DFT results

DFT-PBEsol predicts that Y3CoNi2Al3 in P-62m has a bulk modulus of 102 GPa.
r2SCAN+rVV10 with HSE06 band edges gives a cubic Co2MnSi(111)/trigonal MgO2H2(0001) stack (remark: this method failed a lab check: a barrier's change between two metals on one substrate) an electron barrier of 1.94 eV and a hole barrier of 4.61 eV.